Simulation summary

Crystal  Symmetry  System  Theory  Remark  Result
alpha-quartz silicon(IV) oxide  P3221, no. 154  carbon–vacancy defect pair (C_Si–V_O), net magnetization 1 μB (q = +1), 0 μB (q = 0), metastable geometry for q = 0  r2SCAN  one charge is never the lowest (negative U); other motions may carry the capture; one vibration describes it poorly; from an extrapolated curve; such barriers missed their lab check, and real ones can be far lower  Marcus capture barrier (electron capture at charge +1) 0.10 eV
bare monoclinic-phase HfO2 (-111) substrate  -  surface Hf atom (bonded to 5 O, and to I of the adsorbate; 0.8 Å below the adsorbate-free surface's top heavy atom) beside reacted TiI4 (split into I3Ti (on Hf and O) and I (on Hf)), at a coverage of 0.76/nm²  HSE06 ΔSCF on r²SCAN+rVV10 geometries  its lab check passed, but had no case like this; its calibration, in a metal, may not carry over; other products may be lower; less sure for a transition metal in a compound  core-level Hf 4f7/2 binding energy (from the vacuum level of the adsorbate-free surface, calibrated to one measured line) 21.40 eV